MgPb2I6 [C2/m] was studied in rev-vdW-DF2, where its mean atomic volume equals 40 Å³ per atom. Within r2SCAN, MnP-type nickel germanide (under uniaxial strain of -0.5% in the [001] direction) is found to have a longest Ni bond length in the first coordination shell of 2.804 Å and a ⟨ε_⊥⟩ of 0.145 %. Ga4NP2Sb [Pm] was studied in PBEsol, where its formation energy from the elements equals -0.1 eV atom⁻¹. Within HSE06+D3(BJ), monoclinic C₂₆H₁₂Br₄FeO₂S₁₂ [C2/c, No. 15] (+2% equibiaxial strain in (001)) is found to have a total magnetic moment per atom of 0.1 μB per atom.